DFT results

According to r2SCAN, Lu4SiSe3 (I4/mmm) has a net moment of 0.00 μB per atom.
At the HSE06 level, Al2 Be1 Te4 (No. 38) shows a calculated band gap of 1.21 eV.
According to r2SCAN, O16 Po7 Pt1 (No. 15) has a net moment of 0.00 μB per atom.
According to r2SCAN, Ca3 Si4 Y1 (No. 25) has a volume of 23.1 Å³ per atom.
According to phonons alone in r²SCAN, at 300 K, Cu4AlSi (C2/m) has a mean free path of electrons at 300 K in r2SCAN, with any correction for spin-orbit coupling of 13.2 nm and a phonon-limited resistivity at 300 K in r2SCAN, with any correction for spin-orbit coupling of 7.81 μΩ cm.
According to derived from AMSET without the carriers' screening of phonons (r²SCAN's bands fitted to HSE06's, with spin-orbit coupling), and from the phonons' Boltzmann equation (r²SCAN+rVV10), 2H-WTe2 (P63/mmc) (temperature: 300) has a peak figure of merit with electrons at 900 K for the lattice scaled from 300 K of 1.43.
At the r²SCAN, on the structure from r²SCAN+rVV10, of the electrons alone, at long wavelengths level, Ca1 Ge5 P6 Se18 (No. 1) shows a refractive index in r2SCAN of 2.868 and a birefringence in r2SCAN of 0.255.
At the r2SCAN level, IrP₂ (iridium diphosphide) (No. 43) shows a shear modulus of 142 GPa and a Young's modulus of 347 GPa.
According to r²SCAN+rVV10, Se3 Ta1 Tl1 (No. 62) has a bulk modulus of 36 GPa.
At the HSE06 with spin-orbit coupling where it matters, averaged at 300 K, over all directions level, Se2 Te1 Zr1 (No. 14) shows a mean hole mass in HSE06 of 0.85 mₑ.
At the isotropic Eliashberg theory in PBEsol level, N3 Ti3 Zr1 (No. 8) shows a superconducting temperature by isotropic Eliashberg theory of 0.5 K.
At the HSE06 level, F3 H1 Tl2 (No. 71) shows a calculated least direct gap of 4.43 eV.
At the Boltzmann equation in r²SCAN level, Al2 O7 Si2 (No. 2) (temperature: 300) shows a mean lattice thermal conductivity at 300 K by the Boltzmann equation in r2SCAN of 25.12 W/(m K), a lattice thermal conductivity in r2SCAN at 300 K in the worst direction of 20.5 W/(m K), a ratio of the best direction's lattice thermal conductivity to the worst's at 300 K by the Boltzmann equation in r2SCAN of 1.35, a mean width of the phonons, as a share of their frequency, at 300 K by the Boltzmann equation in r2SCAN of 0.98 % and a share of the lattice thermal conductivity that is tunnelling between modes at 300 K by the Boltzmann equation in r2SCAN of 1.56 %.
According to r²SCAN+rVV10, the (0 0 1) facet of Cu₂Se (dicopper selenide) (No. 2) has an ionization potential of 4.53 eV.
At the HSE06 level, Fe1 Ru1 Si3 (No. 14) shows a calculated least direct gap of 1.22 eV.
At the r2SCAN level, the (0001) Al1 B12 Mg2 Ti3 surface (No. 191) shows a surface energy of 1.84 J/m².